Formula & Space group & Case & Method & Isolated monolayer bandgap (HSE06) [eV] \\
\hline
BiInSe2 & P21/m & orbitals: Bi In Se & the single-layer tool (HSE06, on r²SCAN+rVV10's structure) & 0.99 \\
PbBiCuO2Se & P4/nmm & orbitals: Bi Cu O Pb Se & the single-layer tool (HSE06, on r²SCAN+rVV10's structure) & 1.25 \\
Tl2Ge7S8 & P21/c & - & HSE06 & 1.59 \\
CuZnGa2Al(NH3)Se5S & Pmn21 & - & HSE06 & 0.96 \\
PbBi2O4 & Cmcm & - & HSE06 & 2.20 \\
SbAsTe3 & R3m & - & HSE06 & 0.98 \\
Bi2O3 & P2/c & orbitals: Bi O & the single-layer tool (HSE06, on r²SCAN+D4's structure) & 3.98 \\
Bi2Po3 & C2/m & - & the single-layer tool (HSE06, on r²SCAN+D4's structure) & 0.97 \\
NbMoTe3I & Pmmn & - & the single-layer tool (HSE06, on r²SCAN+rVV10's structure) & 1.44 \\